First-principles data

compound	method	length of the breaking Mo-F bond in the transition state [Å]	modulus of the imaginary harmonic frequency of the transition structure on a rigid slab [cm^-1]	net Bader charge of the adsorbate at the transition state [e]	zero-point energy correction to the forward activation energy [eV]
dissociation of adsorbed MoF4 into adsorbed MoF3 and F on Mo/N-terminated β-Mo2N(001)	rev-vdW-DF2	3.35	42	-1.40	-0.02